DFT results

Crystal; Space group; Method; Result; experimental value
ammonium copper trifluoride (NH4CuF3); Pna2_1, #33; r2SCAN; "theoretical density 3.29 g/cm^3; E_compound − E_competing phases -2 meV/atom; cohesive energy per atom 3.55 eV per atom"; -
AgCu2SbO4; C2/c, #15; r²SCAN+rVV10; "theoretical density 7.34 g/cm^3; E_compound − E_competing phases 76 meV/atom; cohesive energy per atom 4.13 eV per atom"; -
Sc3MgPtP5; P3m1, #156; r²SCAN+rVV10; "theoretical density 4.65 g/cm^3; E_compound − E_competing phases 165 meV/atom; cohesive energy per atom 5.02 eV per atom; DOS(E_F) 0.24 per eV per atom"; -
LiCuBeSiO4; I-4, #82; r²SCAN+rVV10; "theoretical density 3.89 g/cm^3; E_compound − E_competing phases 87 meV/atom; cohesive energy per atom 5.63 eV per atom"; -
Co2Sc2Se5; C2/m, #12; r²SCAN+rVV10; "theoretical density 4.92 g/cm^3; E_compound − E_competing phases 77 meV/atom; cohesive energy per atom 4.70 eV per atom"; -
Sr2TeO5; P21/c; r2SCAN; "theoretical density 5.40 g/cm^3; E_compound − E_competing phases -1 meV/atom; cohesive energy per atom 4.84 eV per atom"; -
CuCF6; P21; r²SCAN+rVV10; "theoretical density 3.34 g/cm^3; E_compound − E_competing phases 11 meV/atom; cohesive energy per atom 4.10 eV per atom"; -
TiGeMoS4; P1, #1; r²SCAN+rVV10; "theoretical density 4.27 g/cm^3; E_compound − E_competing phases 74 meV/atom; cohesive energy per atom 4.90 eV per atom; DOS(E_F) 0.16 per eV per atom"; -
Sc2Mn5; I4/mmm, #139; r2SCAN; "theoretical density 5.01 g/cm^3; E_compound − E_competing phases 115 meV/atom; cohesive energy per atom 3.46 eV per atom; DOS(E_F) 0.84 per eV per atom"; -
V6NiSn; Pm-3, #200; r2SCAN; "theoretical density 7.24 g/cm^3; E_compound − E_competing phases 97 meV/atom; cohesive energy per atom 4.55 eV per atom; DOS(E_F) 0.86 per eV per atom"; -
Mn7Rh8Sb; Pm-3m, #221; r²SCAN+rVV10; "theoretical density 9.73 g/cm^3; E_compound − E_competing phases -6 meV/atom; cohesive energy per atom 5.06 eV per atom; DOS(E_F) 0.59 per eV per atom"; -
Cu2GeTe3; Imm2; r²SCAN+rVV10; "theoretical density 6.11 g/cm^3; cohesive energy per atom 3.40 eV per atom; DOS(E_F) 0.156 per eV per atom"; Cu2GeTe3 (diamond type): density = 6.14 g/cm³
V2SiO6; C2, #5; r²SCAN+U; "theoretical density 3.38 g/cm^3; E_compound − E_competing phases 65 meV/atom"; -
LaZnO2; C2/m, #12; r2SCAN; "theoretical density 5.35 g/cm^3; E_compound − E_competing phases 196 meV/atom; cohesive energy per atom 5.29 eV per atom; DOS(E_F) 0.14 per eV per atom"; -
FeIn2Se3S; P1, #1; r²SCAN+rVV10; "theoretical density 5.20 g/cm^3; E_compound − E_competing phases 15 meV/atom; cohesive energy per atom 3.67 eV per atom"; -
CaCu3MnTc3O12; R-3, #148; r²SCAN+U; "theoretical density 6.23 g/cm^3; E_compound − E_competing phases 10 meV/atom; DOS(E_F) 0.10 per eV per atom"; -
AgBi2Te4; C2/m, #12; r²SCAN+rVV10; "theoretical density 7.72 g/cm^3; E_compound − E_competing phases 59 meV/atom; cohesive energy per atom 2.76 eV per atom; DOS(E_F) 0.65 per eV per atom"; -
Na2AuAs; Cmcm, #63; r²SCAN+rVV10; "theoretical density 6.01 g/cm^3; E_compound − E_competing phases -76 meV/atom; cohesive energy per atom 2.84 eV per atom"; -
YIn2N3; R3m, #160; r2SCAN; "theoretical density 6.44 g/cm^3; E_compound − E_competing phases 79 meV/atom; cohesive energy per atom 4.52 eV per atom"; -
Li2Hf2RhPtAlSn; R3m; r2SCAN; "theoretical density 10.58 g/cm^3; E_compound − E_competing phases -6 meV/atom; cohesive energy per atom 5.09 eV per atom"; -
GaRuO3; P-3m1, #164; r2SCAN; "theoretical density 6.85 g/cm^3; E_compound − E_competing phases 352 meV/atom; cohesive energy per atom 4.76 eV per atom; DOS(E_F) 0.19 per eV per atom"; -
Ga2Ge3N4; P1, #1; r2SCAN; "theoretical density 5.92 g/cm^3; E_compound − E_competing phases 306 meV/atom; cohesive energy per atom 4.10 eV per atom"; -
GaSi3; Pmna, #53; r2SCAN; "theoretical density 3.17 g/cm^3; E_compound − E_competing phases 31 meV/atom; cohesive energy per atom 4.18 eV per atom; DOS(E_F) 0.10 per eV per atom"; -
CrMn4C3; Cmcm, #63; r2SCAN; "theoretical density 6.48 g/cm^3; E_compound − E_competing phases 64 meV/atom; cohesive energy per atom 4.90 eV per atom; DOS(E_F) 0.35 per eV per atom"; -
Zr2Fe3Si; P6_3/mmc, #194; PBEsol; "theoretical density 7.56 g/cm^3; DOS(E_F) 0.60 per eV per atom"; -
ZnNi2ZrO5; P2_1/c, #14; r²SCAN+U; "theoretical density 6.09 g/cm^3; E_compound − E_competing phases 62 meV/atom"; -
Mg7NiMn6O14; P4mm, #99; r²SCAN+U; "theoretical density 4.62 g/cm^3; E_compound − E_competing phases 21 meV/atom"; -
Tc5RuSb; P4/mmm, #123; r2SCAN; "theoretical density 10.34 g/cm^3; E_compound − E_competing phases 313 meV/atom; cohesive energy per atom 5.50 eV per atom; DOS(E_F) 0.96 per eV per atom"; -
ilmenite-type MgMnO3; -; r²SCAN+U; "theoretical density 4.37 g/cm^3; E_compound − E_competing phases -5 meV/atom"; -
MnWSiS6; Pc; r²SCAN+rVV10; "theoretical density 3.90 g/cm^3; E_compound − E_competing phases 26 meV/atom; cohesive energy per atom 4.70 eV per atom"; -
MnCoSi3; P-4c2, #116; r2SCAN; "theoretical density 5.55 g/cm^3; E_compound − E_competing phases 129 meV/atom; cohesive energy per atom 4.64 eV per atom"; -
Sc2Rh; I4/mcm, #140; r2SCAN; "theoretical density 5.34 g/cm^3; E_compound − E_competing phases 29 meV/atom; cohesive energy per atom 5.20 eV per atom; DOS(E_F) 1.01 per eV per atom"; -